First-principles data

## the reaction Ta(N(CH3)2)4* → Ta(N(CH3)2)3* + N(CH3)2* on Al-terminated Al3Ta(110)
optB88-vdW//rev-vdW-DF2 results
remark: the same calculation in rev-vdW-DF2 missed its lab check; the barrier may be too low, as DFT didn't follow the whole path
activation barrier relative to the adsorbed reactant: 0.56 eV